DFT results

Crystal & Space group & System & measured & Theory & Remark & Result \\
\hline
FeRhCoSi & F-43m & +2% uniaxial strain along [001], other dimensions held & - & MACE-MPA-0 (machine-learned potential) & - & lowest optical phonon at the zone centre (negative if imaginary) 161.8 cm⁻¹ \\
Ca$_{3}$ZnO$_{4}$ & Cmmm, no. 65 & -1.6% uniaxial strain parallel to [001] & - & LDA & - & calculated smallest direct gap 3.258 eV \\
BaLaRh$_{2}$Ge$_{2}$ & P4mm, no. 99 & - & - & PBEsol & - & phonon-limited resistivity at 300 K 60 μΩ cm \\
ordered Rb$_{0.5}$Cs$_{0.25}$K$_{0.25}$AgS & C2/m, no. 12 & +2% equibiaxial strain in (100), other strain components zero & - & HSE06 & - & calculated smallest direct gap 1.319 eV; energy relative to the unstrained cell 7.170 meV/atom; mean in-plane stress, positive in tension 1.965 GPa \\
Mg$_{6}$In$_{2}$N & Fm$\bar{3}$m, no. 225 & - & - & HSEsol+SOC & - & density of states within about 0.2 eV of the Fermi level 0.393 states/eV per atom \\
CaMgIn2 & Fm-3m & - & - & LDA & - & lowest optical phonon at the zone centre (negative if imaginary) 84.41 cm⁻¹ \\
ordered Ba$_{2}$Si$_{0.5}$Ge$_{0.5}$S$_{2}$Se$_{2}$ & Pm, no. 6 & - & - & PBEsol & - & mean electron mass 0.56 m_e \\
ordered Ba$_{0.5}$Sr$_{0.5}$PtGe$_{3}$ & Amm2, no. 38 & - & - & r2SCAN & - & longest distance from Ge to its first shell of neighbours 2.740 Å \\
HfZn & P4/mmm, no. 123 & in the unit cell of TiZn & - & r2SCAN & - & resistivity from phonons at 300 K (in the basal plane) 12.05 μΩ cm; resistivity from phonons at 300 K (along c) 19.92 μΩ cm; electron-phonon coupling constant λ 0.473; electrons' mean free path at 300 K 6.709 nm \\
LuBrI$_{2}$ & P2$_{1}$/m, no. 11 & - & - & r2SCAN & without LO-TO splitting & top optical phonon 163 cm-1 \\
SnPAsO$_{6}$ & P312, no. 149 & - & - & PBEsol & - & lowest optical phonon at the zone centre (negative if imaginary) 56.55 cm⁻¹ \\
Ti2SnAsTe2 & P-4m2 & - & - & LDA & - & lowest optical phonon at the zone centre (negative if imaginary) 77.33 cm⁻¹ \\
V$_{5}$Mo & P2/m, no. 10 & - & - & r2SCAN & - & density 7.123 g/cm³; mean distance to the nearest neighbour 2.565 Å; mean distance from Mo to its 8 nearest neighbours 2.610 Å \\
ordered MoS$_{0.25}$Se$_{1.25}$Te$_{0.5}$ & Pm, no. 6 & - & - & r2SCAN+rVV10 & - & volume 21 Å³/atom \\
CsRbLi$_{4}$F$_{6}$ & Cmmm, no. 65 & - & - & PBEsol+D3(BJ) & - & volume 12 Å³/atom \\
AgCdInS$_{3}$ & Cm, no. 8 & - & - & PET-OMat-S (machine-learned potential) & - & energy of formation -0.5 eV/atom \\
Mg$_{2}$AgGaTe$_{4}$ & I$\bar{4}$2m, no. 121 & +1.5% uniaxial strain parallel to [001] & - & HSE06 & - & mean transverse strain -0.575 % \\
BaSiP$_{2}$O$_{8}$ & C2/m, no. 12 & under an applied pressure of 3 GPa & - & PBEsol & without LO-TO splitting & top optical phonon 1197 cm-1 \\
BeZn$_{4}$S$_{5}$ & I$\bar{4}$m2, no. 119 & - & - & HSE06 & - & volume 19 Å³/atom \\
beryllium oxide (BeO) & P6$_{3}$/m, no. 176 & under an applied pressure of 3 GPa & BeO (P63mc) at ambient pressure: band gap 10.6 eV & DD-r2SCANH & - & calculated smallest direct gap 10.41 eV \\
Ca$_{6}$SnO$_{8}$ & Fm$\bar{3}$m, no. 225 & under an applied pressure of 3 GPa & - & HSE06 & - & calculated band gap 5.0 eV \\
GeS$_{2}$O$_{8}$ & C2/m, no. 12 & - & - & r2SCAN+D3(BJ) & doubtful & lattice constant a 9.233 Å; lattice constant b 6.786 Å \\
Ru$_{3}$InSiGe & I4/mmm, no. 139 & - & - & r2SCAN & - & bulk modulus 216 GPa \\
Ta$_{3}$W$_{4}$Ti & Pmm2, no. 25 & - & - & PBEsol & - & lowest optical phonon at the zone centre (negative if imaginary) 76.64 cm⁻¹; electron-phonon coupling constant λ 0.739; electrons' mean free path at 300 K 1.870 nm \\
Cs$_{2}$SnHgBr$_{6}$ & R$\bar{3}$, no. 148 & +3.6% equibiaxial strain in (0001), other strain components zero & - & PBEsol & - & energy relative to the unstrained cell 15.05 meV/atom; mean in-plane stress, positive in tension 1.716 GPa \\
Mg$_{2}$SiTe$_{4}$ & I$\bar{4}$2m, no. 121 & - & - & PBEsol & - & calculated smallest direct gap 1.866 eV \\
Na₂TlPSe₄ & No. 121 & under 6 GPa & - & PBEsol & without LO-TO splitting & top optical phonon 426 cm-1 \\
Hf3ZrCN3 & Pm-3m & - & - & SevenNet-l3i5 (machine-learned potential) & - & bulk modulus 261 GPa \\
IrSn2 & Fm-3m & - & - & mBEEF & - & density of states within about 0.2 eV of the Fermi level 0.400 states/eV per atom; mean Fermi velocity 8.083 10⁵ m/s \\
YRuP & P$\bar{6}$2m, no. 189 & - & - & WC & - & density of states within about 0.2 eV of the Fermi level 0.302 states/eV per atom \\
ZrAuCuZn & F$\bar{4}$3m, no. 216 & - & - & PET-OMat-S (machine-learned potential) & - & shear modulus (Hill average) 22.38 GPa; Young's modulus (Hill average) 63.38 GPa; elastic constant C11 138.2 GPa; elastic constant C12 119.6 GPa; elastic constant C44 39.67 GPa; Poisson's ratio (Hill average) 0.416 \\
Hf$_{5}$Pt$_{3}$ & P$\bar{4}$m2, no. 115 & - & - & HSE06 & - & lowest optical phonon at the zone centre (negative if imaginary) 57.49 cm⁻¹ \\